First-principles data

We ran PBE+U on Ni2O9Te2 (Fdd2) and found that its net magnetic moment is 0.15 μB per atom.
We ran DFT (LDA) on ordered Mn3Si0.5Sn0.5C (P4/mmm) and found that its net magnetic moment is 0.54 μB per atom.
We ran PBE+D3(BJ) on ordered VS0.5SeTe0.5 (P3m1) and found that its net magnetic moment is 0.29 μB per atom.
When Fe3MnNi4 (P2/m) (+1.5% (001) biaxial strain) is calculated with LDA (VWN), the net magnetic moment is 1.45 μB per atom.
We ran DFT (r2SCAN) on Ba2MnO9V2 (P21) and found that its net magnetic moment is 0.21 μB per atom.
When O8TiV3 (P2/m) (-0.75% (001) biaxial strain) is calculated with DFT-PBEsol, the net magnetic moment is 0.25 μB per atom.
We ran revPBE on CaMn2O5Sr (Pmmm) and found that its net magnetic moment is 0.76 μB per atom.
We ran DFT-PBE on ordered Mg0.5Cd0.5Ni2O4 (I-4m2) and found that its net magnetic moment is 0.28 μB per atom.